Formula & Symmetry & Case & Method & Remark & ΔE$_f$ [eV] \\
\hline
ZnRh$_4$La$_2$Ge$_3$ & P-4m2, No. 115 & neutral $\mathrm{v_{La}}$, 30-atom cell, from the pure elements & DFT (PBEsol) & - & 4.3 \\
Mg4ZnIn5 & P-1 & neutral Mg interstitial, 30-atom cell, from the pure elements & r2SCAN meta-GGA & doubtful: a label or description may not fit the structure that was computed & 0.4 \\
InRu$_3$Nb$_2$ & P4/mmm, No. 123 & neutral $\mathrm{Ru_{In}}$, 24-atom cell, from the pure elements & HSE06 hybrid DFT & doubtful: it includes the strain energy of another functional's geometry & 1.9 \\
Ga$_6$MoHf & P4/mmm, No. 123 & neutral $\mathrm{Hf_{Ga}}$ (next to 8 Ga and 4 Hf), 32-atom cell, from the pure elements & r²SCAN+SOC & - & 1.3 \\
ZnAgIrLa$_2$ & P-1, No. 2 & neutral $\mathrm{Zn_{La}}$ (3-fold site), 30-atom cell, from the pure elements & rev-vdW-DF2 & doubtful: it includes the strain energy of another functional's geometry & 1.3 \\
KCu2BiCl6 & P-1 & neutral Cu vacancy, 30-atom cell, from the pure elements & PBEsol+D3 & doubtful: it includes the strain energy of another functional's geometry & 0.0 \\
bismuth vanadium tetraoxide (BiVO$_4$) & Pnna, No. 52 & neutral $\mathrm{O_{i}}$, 48-atom cell, from the pure elements & DFT (PBEsol) & - & 1.2 \\
Sn$_4$IrPt$_3$La$_2$ & C222, No. 21 & neutral $\mathrm{v_{Sn}}$ (site 1 of 3), 30-atom cell, from the pure elements & vdW-DF-cx & doubtful: it includes the strain energy of another functional's geometry & 2.3 \\
CuBSSe & I2$_1$2$_1$2$_1$, No. 24 & neutral $\mathrm{v_{Cu}}$, 32-atom cell, from the pure elements & TM & doubtful: it includes the strain energy of another functional's geometry & 0.1 \\
Pd$_4$TiHf$_2$As$_4$ & P1, No. 1 & neutral $\mathrm{Pd_{Hf}}$ (15-fold site), 33-atom cell, from the pure elements & PET-OMat-S (machine-learned potential) & - & 1.8 \\
Zr4ZnN3 & P63/mmc & neutral Zn interstitial, 48-atom cell, from the pure elements & HSE06 hybrid DFT & doubtful: it includes the strain energy of another functional's geometry & -1.0 \\
Ga$_2$ZnY$_3$ & P-3m1, No. 164 & neutral $\mathrm{v_{Y}}$ (next to 5 Ga and 3 Zn), 36-atom cell, from the pure elements & r2SCAN meta-GGA & - & 2.1 \\
CuMgAs & P3m1, No. 156 & neutral $\mathrm{v_{As}}$ (next to 6 Cu and 1 Mg), 54-atom cell, from the pure elements & DFT-LDA & doubtful: it includes the strain energy of another functional's geometry & 2.3 \\
NiBaSe$_2$O$_8$ & R-3, No. 148 & neutral $\mathrm{v_{O}}$ (4-fold site), 36-atom cell, from the pure elements & HSE06 hybrid DFT & - & 1.5 \\
Sn$_2$In$_3$PtSr$_3$ & P31m, No. 157 & neutral $\mathrm{v_{Sn}}$, 27-atom cell, from the pure elements & r²SCAN-L & doubtful: it includes the strain energy of another functional's geometry & 1.0 \\
SnGe7Se3Te5 & Pm & neutral Ge-on-Se antisite (site 1 of 3), 32-atom cell, from the pure elements & SevenNet-l3i5 (machine-learned potential) & - & 1.2 \\
HgCd$_2$Mg$_3$Te$_6$ & Cm, No. 8 & neutral $\mathrm{Mg_{Cd}}$ (site 2 of 2), 36-atom cell, from the pure elements & LAK & doubtful: it includes the strain energy of another functional's geometry & -0.8 \\
YPd9In2 & P4/mmm & neutral Pd vacancy (site 2 of 4), 24-atom cell, from the pure elements & HSE06 hybrid DFT & doubtful: it includes the strain energy of another functional's geometry & 1.2 \\
Sn6Sb2TeSe3 & P-1 & neutral Sb interstitial, 36-atom cell, from the pure elements & HSE06 hybrid DFT & doubtful: it includes the strain energy of another functional's geometry & 0.7 \\
Mo$_5$Ta$_3$ & Cmmm, No. 65 & neutral $\mathrm{Mo_{Ta}}$ (site 2 of 2), 32-atom cell, Mo-rich & vdW-DF2 & doubtful: it includes the strain energy of another functional's geometry & -0.1 \\
Bi$_2$Sb$_2$SeTe$_5$ & C2/m, No. 12 & neutral $\mathrm{v_{Sb}}$, 40-atom cell, from the pure elements & PBEsol+D3(BJ) & doubtful: it includes the strain energy of another functional's geometry & 2.7 \\
AlGa$_7$Se$_5$S$_3$ & P3m1, No. 156 & neutral $\mathrm{v_{Se}}$ (site 1 of 5), 48-atom cell, from the pure elements & HSE06+D3(BJ) & doubtful: it includes the strain energy of another functional's geometry & 3.8 \\
W2Ir5Pt & Amm2 & neutral Pt vacancy, 32-atom cell, from the pure elements & r²SCAN-L & doubtful: it includes the strain energy of another functional's geometry & 1.4 \\
Rh$_4$SrSi$_3$ & P4/mmm, No. 123 & neutral $\mathrm{Si_{Rh}}$, 32-atom cell, from the pure elements & rev-vdW-DF2 & doubtful: it includes the strain energy of another functional's geometry & 1.3 \\